First-principles data

HSE06 predicts that MgBePbGeP4 (I-4) has a formation energy per atom of -0.22 eV/atom.
WC predicts that spinel ZnGa2O4 (Fd-3m) (remark: doubtful: it includes the strain energy of another functional's geometry) has a formation energy per atom of -1.85 eV/atom.
r2SCAN gives Zr5Zn4Ga (P4/mmm) (remark: doubtful: it includes the strain energy of another functional's geometry) a formation energy per atom of -0.34 eV/atom.
PBEsol gives W4Os8Ga3Sn (I4/mmm) a formation energy per atom of 0.10 eV/atom.
MACE-MPA-0 (machine-learned potential) predicts that Ti2SiO6 (Cc) has a formation energy per atom of -3.09 eV/atom.
MACE-MPA-0 (machine-learned potential) gives Ir3Ni3GeSi5 (Pmm2) a formation energy per atom of -0.40 eV/atom.
Measurements on ZnAs2 (P21/c) find a formation enthalpy of -7.6 kcal/mol (298 K). HSE06 predicts that monoclinic zinc diarsenide (remark: doubtful: it includes the strain energy of another functional's geometry) has a formation energy per atom of -0.25 eV/atom.
r2SCAN predicts that Ba6Sr2Mg (Cm) has a formation energy per atom of 0.03 eV/atom.